Computed values

1. CmAs (001) (space group Fm-3m), d<sub>slab</sub> = 5.8 Å: HSE06 magnetization M 3.5 μB per atom
2. Fe<sub>2</sub>Te (space group P-3m1): r2SCAN+rVV10 magnetization M 1.9 μB per atom